{"compound": "reaction H2* → 2 H* on Ru(0001) precovered with 1.9 dmbd per nm²", "system": "1.59 nm² cell, dmbd: 2,3-dimethylbutadiene", "method": "rev-vdW-DF2", "remark": "this method missed its lab check on clean surfaces' barriers; the clean surface's cell may differ in width", "ΔE_TS relative to the clean surface (gas-phase reference for both) [eV]": 0.02}
{"compound": "reaction MoH2Cp2* + O* → MoH2(cyclo[CCHCHCHCH])(Cp)* + OH* on Mo(110) precovered with 6.8 O per nm²", "system": "1.75 nm² cell", "method": "optB88-vdW//rev-vdW-DF2", "remark": "the same calculation in rev-vdW-DF2 missed its lab check on clean surfaces' barriers", "ΔE_TS relative to the clean surface (gas-phase reference for both) [eV]": 1.08}